DFT results

We ran HISS on interstitial C near the interface of nitrided SiO2 on the polar faces of 4H-SiC (5.6 Å into the amorphous SiO2 from interface 1, the Si face, (0001), of 4H-SiC against nitrided SiO2, bonded to 1 O + 1 Si at charge +2, bonded to 1 O + 2 Si at charge -1) (remark: one site in one model; includes a wider rearrangement of the stack; the same calculation in HSE06 missed its lab check) and found that its (+1/0) charge transition level above the VBM of 4H-SiC is 0.03 eV and its (0/-1) charge transition level above the VBM of 4H-SiC is 3.44 eV.